We ran r2SCAN-D4//ωB97X-D3(BJ) on the gas-phase reaction Hf(MeCp)2(CH3)2 + Si(NH2)4 → Hf(MeCp)(CH3)2(NH2) + Si(NH2)3(cyclo[C(CH3)CHCHCHCH]) (second reactant: a molecular model of an amino group; surface modeled: silicon nitride) (remark: not checked against measurements; another of the model's groups binds in the highest saddle, which may lie too low) and found that its activation enthalpy at 298 K relative to the separated reactants on the singlet surface is 165.9 kJ/mol.
When a (110)-oriented CaTiO3/CaZrO3 perovskite superlattice (alternating 1 and 1 cation layers, stress-free, space group P21/c) is calculated with DD-PBE0 on r2SCAN+rVV10 geometries (remark: not checked against measurements), the calculated band gap is 5.23 eV.